wurtzite-type ZnO with sodium substituted on 16.7% and aluminum on 16.7% of the cation sites, stress-free, one quasi-random Zn32Na8Al8O48 cell / r²SCAN (remark: not checked against measurements) / kt²: 8.5 %
wurtzite-type AlN with zinc substituted on 8.33% and silicon on 8.33% of the cation sites, (0001) film at +3% biaxial strain, one quasi-random Al40Zn4Si4N48 cell / PBEsol (remark: the same calculation in r2SCAN+rVV10 missed its lab check) / kt²: 15.2 %
wurtzite AlN with Zn on 16.7% of the cation sites and Si on 16.7% of the cation sites, (0001) film at 0% biaxial strain, one quasi-random Al32Zn8Si8N48 cell / PBEsol (remark: the same calculation in r2SCAN+rVV10 missed its lab check) / kt²: 4.6 %
scandium-doped wurtzite GaN (25% of cation sites), (0001) film at +2% biaxial strain, one quasi-random Ga36Sc12N48 cell / PBEsol (remark: not checked against measurements) / kt²: 13.5 %
wurtzite-type GaN with lithium substituted on 12.5% and zirconium on 25% of the cation sites, stress-free, one quasi-random Ga30Zr12Li6N48 cell / r²SCAN (remark: not checked against measurements) / kt²: 20.8 %
wurtzite-type AlN with gallium substituted on 8.33% and yttrium on 8.33% of the cation sites, stress-free, one quasi-random Al40Ga4Y4N48 cell / LDA (remark: the same calculation in r2SCAN+rVV10 missed its lab check) / kt²: 8.7 %
wurtzite GaN with 2.08% Mg on the cation sublattice and 2.08% O on the anion sublattice, stress-free, one quasi-random Ga47MgN47O cell / r2SCAN+rVV10 (remark: not checked against measurements) / kt²: 1.8 %
wurtzite GaN with Mg on 18.8% of the cation sites and compensating vacancies on 6.25% of the N sites, stress-free, one quasi-random Ga39Mg9N45 cell / HSE06 (remark: not checked against measurements) / kt²: 3.0 %
wurtzite-type Al0.75Sc0.25N with zinc substituted on 4.17% and silicon on 4.17% of the cation sites, stress-free, one quasi-random Al32Sc12Si2Zn2N48 cell / r²SCAN (remark: the same calculation in r2SCAN+rVV10 missed its lab check) / kt²: 14.1 %
wurtzite-type AlN with lithium substituted on 8.33% and titanium on 16.7% of the cation sites, stress-free, one quasi-random Al36Ti8Li4N48 cell / r²SCAN (remark: the same calculation in r2SCAN+rVV10 missed its lab check) / kt²: 11.7 %
wurtzite AlN with Li on 12.5% of the cation sites and Si on 25% of the cation sites, stress-free, one quasi-random Al30Si12Li6N48 cell / HSE06 (remark: the same calculation in r2SCAN+rVV10 missed its lab check) / kt²: 7.1 %
yttrium-doped wurtzite GaN (8.33% of cation sites), (0001) film at -2% biaxial strain, one quasi-random Ga44Y4N48 cell / LDA (remark: not checked against measurements) / kt²: 1.7 %
lutetium-doped wurtzite AlN (25% of cation sites), stress-free, one quasi-random Al36Lu12N48 cell / PBEsol (remark: the same calculation in r2SCAN+rVV10 missed its lab check) / kt²: 14.5 %
wurtzite-structure ZnO with 2.08% cation-site occupancy by silicon and 2.08% charge-compensating metal-site vacancies, stress-free, one quasi-random Zn46SiO48 cell / PBEsol (remark: not checked against measurements) / kt²: 6.8 %
antimony-doped wurtzite GaN (25% of cation sites), stress-free, one quasi-random Ga36Sb12N48 cell / LDA (remark: not checked against measurements; the gap is narrow, which makes responses unsure; functionals disagree widely) / kt²: 0.3 %
wurtzite-type Al0.67Sc0.33N with magnesium substituted on 8.33% and titanium on 8.33% of the cation sites, stress-free, one quasi-random Al24Sc16Ti4Mg4N48 cell / HSE06 (remark: the same calculation in r2SCAN+rVV10 missed its lab check; functionals disagree widely) / kt²: 34.1 %
neodymium-doped wurtzite AlN (33.3% of cation sites), stress-free, one quasi-random Al32Nd16N48 cell / r2SCAN+rVV10 (remark: this method missed its lab check) / kt²: 6.2 %
wurtzite GaN with Sc on 50% of the cation sites, (0001) film at +2% biaxial strain, one quasi-random Ga24Sc24N48 cell / r²SCAN (remark: not checked against measurements) / kt²: 37.7 %
wurtzite-type AlN with zinc substituted on 33.3% and vanadium on 16.7% of the cation sites, stress-free, one quasi-random Al24Zn16V8N48 cell / HSE06 (remark: the same calculation in r2SCAN+rVV10 missed its lab check) / kt²: 4.5 %
wurtzite AlN with Sc on 41.7% of the cation sites, (0001) film at -1% biaxial strain, one quasi-random Al28Sc20N48 cell / LDA (remark: the same calculation in r2SCAN+rVV10 missed its lab check; functionals disagree widely) / kt²: 29.6 %
wurtzite AlN with 8.33% Si on the cation sublattice and 8.33% C on the anion sublattice, stress-free, one quasi-random Al44Si4C4N44 cell / HSE06 (remark: the same calculation in r2SCAN+rVV10 missed its lab check) / kt²: 7.0 %
wurtzite Al0.75Sc0.25N with Ga on 8.33% of the cation sites, (0001) film at +2% biaxial strain, one quasi-random Al32Sc12Ga4N48 cell / PBEsol (remark: the same calculation in r2SCAN+rVV10 missed its lab check) / kt²: 26.7 %
gadolinium-doped wurtzite Al0.67Sc0.33N (16.7% of cation sites), stress-free, one quasi-random Al24Sc16Gd8N48 cell / r²SCAN (remark: the same calculation in r2SCAN+rVV10 missed its lab check) / kt²: 21.6 %
antimony-doped wurtzite GaN (4.17% of cation sites), stress-free, one quasi-random Ga46Sb2N48 cell / r²SCAN (remark: not checked against measurements; functionals disagree widely) / kt²: 0.1 %